Computed values

With DFT-r2SCAN, we obtain for tetragonal yttrium aluminum arsenide (YAl2As) (No. 123) a mean atomic volume of 21.3 Å^3/atom.
With DFT-r2SCAN, we obtain for hexagonal Zr5Sb3As (No. 193) a heat of formation of -0.94 eV/atom.
With DFT-r2SCAN, we obtain for tetragonal potassium manganese antimonide (KMn4Sb3) (No. 123) a mean atomic volume of 26.8 Å^3/atom.
With r²SCAN+rVV10, we obtain for Ni2(OH)4·H2O (P1) a mass density of 2.95 g/cc, an E_hull (compound itself excluded from the hull) of 47 meV/atom and an E_coh per atom of 4.00 eV/atom.